First-principles data

Formula	Symmetry	Method	Result
Ba3Fe2ScO9	P-3m1	r2SCAN+U	partial DOS of Ba 5d states at E$_{F}$ per eV and Ba atom 0.011; partial DOS of Fe 3d states at E$_{F}$ per eV and Fe atom 0.14; partial DOS of Sc 3d states at E$_{F}$ per eV and Sc atom 0.051; partial DOS of O 2p states at E$_{F}$ per eV and O atom 0.37
AlLaOY$_{2}$	P4/mmm, no. 123	r2SCAN	partial DOS of La 5d states at E$_{F}$ per eV and La atom 0.87; partial DOS of La 4f states at E$_{F}$ per eV and La atom 0.10; partial DOS of Y 4d states at E$_{F}$ per eV and Y atom 0.80; partial DOS of Al 3p states at E$_{F}$ per eV and Al atom 0.13; partial DOS of O 2p states at E$_{F}$ per eV and O atom 0.072
HfCuSn	P63mc	r2SCAN	partial DOS of Hf 5d states at E$_{F}$ per eV and Hf atom 0.71; partial DOS of Cu 3d states at E$_{F}$ per eV and Cu atom 0.082; partial DOS of Sn 5s states at E$_{F}$ per eV and Sn atom 0.007; partial DOS of Sn 5p states at E$_{F}$ per eV and Sn atom 0.076
Cr$_{3}$Te$_{6}$Tl$_{2}$	C2/m, no. 12	r2SCAN+rVV10	partial DOS of Tl 6s states at E$_{F}$ per eV and Tl atom 0.096; partial DOS of Tl 6p states at E$_{F}$ per eV and Tl atom 0.036; partial DOS of Cr 3d states at E$_{F}$ per eV and Cr atom 0.13; partial DOS of Te 5s states at E$_{F}$ per eV and Te atom 0.005; partial DOS of Te 5p states at E$_{F}$ per eV and Te atom 0.38
B$_{2}$FeW$_{2}$	Immm, no. 71	r2SCAN	partial DOS of W 5d states at E$_{F}$ per eV and W atom 0.48; partial DOS of Fe 3d states at E$_{F}$ per eV and Fe atom 0.87; partial DOS of B 2p states at E$_{F}$ per eV and B atom 0.074
La4Ni4Bi3Sb5	P-4m2	r2SCAN+rVV10	partial DOS of La 5d states at E$_{F}$ per eV and La atom 0.56; partial DOS of La 4f states at E$_{F}$ per eV and La atom 0.10; partial DOS of Ni 3d states at E$_{F}$ per eV and Ni atom 0.93; partial DOS of Bi 6s states at E$_{F}$ per eV and Bi atom 0.035; partial DOS of Bi 6p states at E$_{F}$ per eV and Bi atom 0.35; partial DOS of Sb 5s states at E$_{F}$ per eV and Sb atom 0.017
AgAl$_{2}$Au$_{2}$	P4/mbm, no. 127	r2SCAN	partial DOS of Ag 4d states at E$_{F}$ per eV and Ag atom 0.049; partial DOS of Au 5d states at E$_{F}$ per eV and Au atom 0.070; partial DOS of Al 3p states at E$_{F}$ per eV and Al atom 0.20
Ag6PaCl12	R-3	r2SCAN+rVV10	partial DOS of Ag 4d states at E$_{F}$ per eV and Ag atom 0.70; partial DOS of Pa 6d states at E$_{F}$ per eV and Pa atom 0.048; partial DOS of Pa 5f states at E$_{F}$ per eV and Pa atom 0.11; partial DOS of Cl 3p states at E$_{F}$ per eV and Cl atom 0.36
C$_{2}$Ge$_{2}$NbTi$_{3}$	P3m1, no. 156	r2SCAN	partial DOS of Ti 3d states at E$_{F}$ per eV and Ti atom 0.71; partial DOS of Nb 4d states at E$_{F}$ per eV and Nb atom 0.82; partial DOS of Ge 4s states at E$_{F}$ per eV and Ge atom 0.019; partial DOS of Ge 4p states at E$_{F}$ per eV and Ge atom 0.24; partial DOS of C 2p states at E$_{F}$ per eV and C atom 0.058
LaYAuZn	P4mm	r2SCAN	partial DOS of La 5d states at E$_{F}$ per eV and La atom 0.84; partial DOS of La 4f states at E$_{F}$ per eV and La atom 0.12; partial DOS of Y 4d states at E$_{F}$ per eV and Y atom 0.69; partial DOS of Au 5d states at E$_{F}$ per eV and Au atom 0.068; partial DOS of Zn 3d states at E$_{F}$ per eV and Zn atom 0.010
Au$_{6}$GaZn	P$\bar{1}$, no. 2	r2SCAN	partial DOS of Au 5d states at E$_{F}$ per eV and Au atom 0.079; partial DOS of Zn 3d states at E$_{F}$ per eV and Zn atom 0.006; partial DOS of Ga 4s states at E$_{F}$ per eV and Ga atom 0.17; partial DOS of Ga 4p states at E$_{F}$ per eV and Ga atom 0.29
As$_{4}$NiRu	P2/m, no. 10	r2SCAN	partial DOS of Ni 3d states at E$_{F}$ per eV and Ni atom 0.30; partial DOS of Ru 4d states at E$_{F}$ per eV and Ru atom 0.58; partial DOS of As 4s states at E$_{F}$ per eV and As atom 0.032; partial DOS of As 4p states at E$_{F}$ per eV and As atom 0.20